hybrid DFT (HSE06) run on one N atom replacing one O atom in a-InGaZnO4 at a reduced density of 4.75 g/cm³, site-averaged (remark: a learned potential made the glass; not checked against measurements, and a related check on crystals missed; a single hole may be bound too weakly) finished: effective U of the defect = 0.47 eV
DFT (r2SCAN) run on an O vacancy near the interface of SiO2 on 4H-SiC(11-20), 1.7 Å into the amorphous SiO2 from interface 2, at a site bonded to 2 Si (remark: one site in one model; the defect moves or rebonds away from this site; the same calculation in HSE06 missed its lab check) finished: effective correlation energy U_eff at charge state +1 = -0.07 eV, effective correlation energy U_eff at charge state 0 = 2.30 eV